Computed values

formula	symmetry	method	result
KMoSn3	Pm-3m	r²SCAN	density ρ 5.48 g/cm³; decomposition energy (negative if stable) 240 meV per atom; E_coh 3.17 eV/atom; N(E_F) 0.54 per eV per atom
Li3AgS2	R-3c	GGA-PBE	V/N 17 Å^3/atom
EuBr3	Cmcm	r²SCAN	calculated E_gap 0.0 eV
CsCuS	Cmcm	HSE06, on the structure from r2SCAN+rVV10	ε_∞ (HSE06) 3.62
TlRa2TaO6	Fm-3m	HSE	calculated E_gap 3.6 eV
Sm4PtCd	F-43m	r²SCAN	V/N 28 Å^3/atom
PrPdSn	Pnma	r²SCAN	density ρ 8.47 g/cm³; decomposition energy (negative if stable) -43 meV per atom; N(E_F) 0.65 per eV per atom
Ac2O2Te	P-3m1	r²SCAN	calculated E_gap 1.5 eV